First-principles data

CCSD(T)//ωB97X-D3(BJ) run on fragmentation of gaseous Nb(NH2)4 into Nb(NH2)3 and NH2⁻ upon electron capture (remark: not checked against measurements) finished: thermochemical threshold at 0 K = 3.25 eV
CCSD(T)//ωB97X-D3(BJ) run on the gas-phase dissociative ionization e⁻ + GaHI2 → GaI2 + H⁺ + 2 e⁻ (remark: not checked against measurements) finished: thermochemical threshold at 0 K = 16.68 eV
PBE0-D3(BJ)//ωB97X-D3(BJ) run on gas-phase ion-pair dissociation e⁻ + RhCl4 → RhCl3⁺ + Cl⁻ + e⁻ (remark: not checked against measurements; a ground state's spin is unsure) finished: thermochemical threshold at 0 K = 8.34 eV
r2SCAN-D4//ωB97X-D3(BJ) run on dissociative electron attachment to gas-phase SiH2F yielding F⁻ and SiH2 (remark: not checked against measurements) finished: thermochemical threshold at 0 K = 2.38 eV
B2GP-PLYP-D3(BJ)//ωB97X-D3(BJ) run on dissociative electron attachment to gas-phase ScCl2I yielding Cl⁻ and ScClI (remark: not checked against measurements) finished: thermochemical threshold at 0 K = 1.71 eV
ωB97M-V//ωB97X-D3(BJ) run on gas-phase dissociative electron attachment e⁻ + IrCp(CO)(NCMe) → IrCp(CO)⁻ + MeCN, NCMe: acetonitrile (remark: not checked against measurements) finished: thermochemical threshold at 0 K = 0.04 eV
B2GP-PLYP-D3(BJ)//ωB97X-D3(BJ) run on the gas-phase ion-pair formation e⁻ + AlMe2(NH3) → AlMe2⁻ + NH3⁺ + e⁻ (remark: not checked against measurements) finished: thermochemical threshold at 0 K = 10.06 eV
PBE0-D3(BJ)//ωB97X-D3(BJ) run on SiFBr⁺ formation from gas-phase SiOFBr (e⁻ + SiOFBr → SiFBr⁺ + O + 2e⁻) (remark: not checked against measurements) finished: thermochemical threshold at 0 K = 14.99 eV
PBE0-D3(BJ)//ωB97X-D3(BJ) run on the gas-phase dissociative electron attachment e⁻ + HfCl3I → HfCl3⁻ + I (remark: not checked against measurements) finished: thermochemical threshold at 0 K = 2.50 eV
B2GP-PLYP-D3(BJ)//ωB97X-D3(BJ) run on the gas-phase dissociative electron attachment e⁻ + ZrOBr2 → ZrOBr + Br⁻ (remark: not checked against measurements) finished: thermochemical threshold at 0 K = 1.23 eV
PBE0-D3(BJ)//ωB97X-D3(BJ) run on gas-phase dissociative electron attachment e⁻ + MgCl(OSiMe3) → MgCl + OSiMe3⁻ (remark: not checked against measurements) finished: thermochemical threshold at 0 K = 1.92 eV
r2SCAN-D4//ωB97X-D3(BJ) run on gas-phase ion-pair formation e⁻ + SiF(NHMe) → SiF⁻ + NHMe⁺ (rearranged) + e⁻ (remark: not checked against measurements) finished: thermochemical threshold at 0 K = 9.37 eV
B2GP-PLYP-D3(BJ)//ωB97X-D3(BJ) run on the gas-phase dissociative ionization e⁻ + V(OMe)2 → V(OMe) + OCH3⁺ (rearranged) + 2 e⁻ (remark: not checked against measurements) finished: thermochemical threshold at 0 K = 12.12 eV
PBE0-D3(BJ)//ωB97X-D3(BJ) run on gas-phase ion-pair dissociation e⁻ + MoO2FCl → MoO2Cl⁺ + F⁻ + e⁻ (remark: not checked against measurements) finished: thermochemical threshold at 0 K = 11.60 eV
r2SCAN-D4//ωB97X-D3(BJ) run on electron-impact cracking of Co(CO)2 gas to Co(CO)⁺ + CO + 2e⁻ (remark: not checked against measurements) finished: thermochemical threshold at 0 K = 9.32 eV
PBE0-D3(BJ)//ωB97X-D3(BJ) run on the gas-phase dissociative electron attachment e⁻ + MeN=CH2 → CH3NCH⁻ + H, parent molecule: N-methylmethanimine (remark: not checked against measurements) finished: thermochemical threshold at 0 K = 3.57 eV